{"compound": "CmAs", "space_group": "Fm-3m", "system": "(001) surface plane, thickness t = 14.5 Å", "method": "DFT (r2SCAN)", "DOS near EF (about ±0.2 eV) [states/eV per atom]": 0.075, "spin polarization near the Fermi level [%]": 92.65, "highest spin magnetic moment among all atomic sites [μ_B]": 6.595}
{"compound": "CaZn2GaAl", "space_group": "Imm2", "system": "(100) surface plane, thickness t = 8.1 Å", "method": "DFT (r2SCAN)", "remark": "doubtful", "DOS near EF (about ±0.2 eV) [states/eV per atom]": 0.357}
{"compound": "Mg2IrZn2", "space_group": "C2/c", "system": "(001) surface plane, thickness t = 9.9 Å", "method": "r2SCAN+SOC", "DOS near EF (about ±0.2 eV) [states/eV per atom]": 0.311}
{"compound": "Nb2Pd", "space_group": "I4/mcm", "system": "(101) surface plane, thickness t = 9.9 Å", "method": "DFT (r2SCAN)", "DOS near EF (about ±0.2 eV) [states/eV per atom]": 1.131}
{"compound": "MgRu2Al3", "space_group": "P4/mmm", "system": "(110) surface plane, thickness t = 8.7 Å", "method": "DFT (r2SCAN)", "DOS near EF (about ±0.2 eV) [states/eV per atom]": 0.455}
{"compound": "diiron phosphide", "space_group": "Pnma", "system": "(100) surface plane, thickness t = 11.0 Å", "method": "DFT-PBEsol", "DOS near EF (about ±0.2 eV) [states/eV per atom]": 0.976, "spin polarization near the Fermi level [%]": -29.60, "highest spin magnetic moment among all atomic sites [μ_B]": 2.299}
{"compound": "CaPtGa2", "space_group": "Cmcm", "system": "(001) surface plane, thickness t = 10.4 Å", "method": "hybrid DFT (HSE06)", "DOS near EF (about ±0.2 eV) [states/eV per atom]": 0.364}
{"compound": "HfNb11", "space_group": "Cmmm", "system": "(010) surface plane, thickness t = 7.0 Å", "method": "r2SCAN+SOC", "DOS near EF (about ±0.2 eV) [states/eV per atom]": 1.298}